Calculated properties

formula; space group; system; theory; remark; result
CdZn2S3; Imm2, #44; neutral zinc antisite on the cadmium site (ZnCd), 30-site supercell; vdW-DF3-opt2; -; "calculated largest spacing between adjacent energy levels near the Fermi level 1.465 eV; calculated electronic gap between occupied and empty levels 1.465 eV"
Ba2InReO6; Fm-3m, #225; thallium substitutional on indium (TlIn), on 1 of 4 sublattice sites; r²SCAN; -; "length of lattice vector a 8.363 Å; average distance from the impurity site to the 6 nearest atoms 2.476 Å; atomic volume change ΔΩ/Ω0 4.329 %"
Ti3Ru2Pt; P4/mmm, #123; (101) surface plane, 5.9 Å thick film; vdW-DF3-opt1; doubtful: it includes the strain energy of another functional's geometry; specific surface energy 2.69 J/m²
LaRuRhSiP; C2; -; RPA@r2SCAN; -; mixing energy relative to LaRu2SiP and LaRh2SiP in the I4mm structure -8.372 meV atom⁻¹